Computed values

GGA-PBEsol run on Rh4Pt5Zn intermetallic (P4/mmm) finished: lattice constant a = 2.731 Å, lattice constant c = 19.05 Å, density = 16.97 g/cm³, mean distance to the nearest neighbour = 2.700 Å, shortest distance between two atoms = 2.673 Å